{"compound": "PbAl2Te4 (lead aluminum telluride)", "space_group": "I422, No. 97", "method": "r²SCAN", "magnetic moment [μB/atom]": 0.00}
{"compound": "Hf2CO2", "space_group": "P-3m1", "method": "r²SCAN", "magnetic moment [μB/atom]": 0.00}
{"compound": "2H-CuAlO2", "method": "r²SCAN", "magnetic moment [μB/atom]": 0.00}
{"compound": "CaCd(CN2)2", "space_group": "R-3m", "method": "HSE", "magnetic moment [μB/atom]": 0.00}
{"compound": "CuGaCl4 (copper gallium chloride)", "space_group": "P-42c, No. 112", "method": "r2SCAN+U+rVV10", "magnetic moment [μB/atom]": 0.00}
{"compound": "Mg2ZnAs2 (magnesium zinc arsenide)", "space_group": "I4_1/acd, No. 142", "method": "r2SCAN+rVV10", "magnetic moment [μB/atom]": 0.00}
{"compound": "RaIn4Se7 (radium indium selenide)", "space_group": "P3_1, No. 144", "method": "r²SCAN", "magnetic moment [μB/atom]": 0.00}
{"compound": "NaZnSnSb (sodium zinc tin antimonide)", "space_group": "P2_12_12_1, No. 19", "method": "r²SCAN", "magnetic moment [μB/atom]": 0.00}